Formula	Case	Functional	Remark	Result
amorphous 1:1:4 indium-gallium-zinc oxide	Zn atom (bonded to 3 O and 1 H; to 4 O without the defect; 1.74 Å from the defect) at an O vacancy holding one H (charge -1; as H on metal; the missing O was bonded to 1 Ga and 2 Zn; nearest metals Ga at 1.9 Å, Zn at 2.0 Å, Zn at 2.5 Å, Zn at 3.5 Å and Zn at 3.6 Å)	HSE06 on r2SCAN geometries	such values missed their lab check; a learned potential made the glass; metals trap two of the electrons, and in HSE06 such forms are almost never as stable as charge +1; includes a lasting rearrangement of the glass	⁶⁷Zn quadrupolar coupling constant C_Q 16.4 MHz
amorphous SiO2 with 4.1 OH per nm²	reaction O-H* + Ru(EtCp)(NC4H4) → O-Ru(EtCp)* + pyrrole (Ru(EtCp)(NC4H4) = (ethylcyclopentadienyl)(pyrrolyl)ruthenium), 1.45 nm² cell, gas at 10 Pa	transition-state theory on ωB97M-V//r2SCAN+rVV10	r2SCAN+rVV10 missed its lab check on sticking probabilities; a lower path may exist; one patch of a glass that a learned potential made; the slab has a lower form	Arrhenius activation energy E_a with the adsorbed state as initial state, T = 250 °C 1.15 eV; decadic logarithm of the rate coefficient in s⁻¹ for reaction out of the adsorbed state at 250 °C 1.6; base-10 logarithm of the reverse rate coefficient in s⁻¹ at 250 °C 9.8; log10 of the fraction of impinging molecules that react at 250 °C -5.7